formula  theory  remark  density [g/cc]
amorphous Al67Si27Zr6 oxide  r2SCAN+rVV10  a learned potential made the glass  3.08